Computed values

Task: estimate the DFT (r2SCAN) result for Zr2ON2 (P1).
Answer: computed band gap Eg 2.03 eV

Task: estimate the hybrid DFT (HSE06) result for Cs2YScSe4 (P-3m1).
Answer: computed band gap Eg 2.44 eV

Task: estimate the hybrid DFT (HSE06) result for La4IrO7 (C2/m).
Answer: computed band gap Eg 0.00 eV

Task: estimate the DFT (r2SCAN) result for TiPd14Cu (P4/mmm).
Answer: computed band gap Eg 0.00 eV

Task: estimate the r²SCAN+U result for La2PuO6 (Immm).
Answer: computed band gap Eg 0.71 eV

Task: estimate the DFT (r2SCAN) result for yttrium molybdate (Y2Mo3O12) (C2/c).
Answer: computed band gap Eg 3.58 eV
Experimentally, Y2Mo3O12 (phase not stated) has an optical gap of 4.1 eV (undoped, sol-gel sample, absorbs water, optical absorption).

Q: What does hybrid DFT (HSE06) give for LiHfRhSn (F-43m)?
A: The computed band gap Eg is 1.74 eV.

Task: estimate the DFT (r2SCAN) result for Sc2RuIn3 (P63/mmc).
Answer: computed band gap Eg 0.00 eV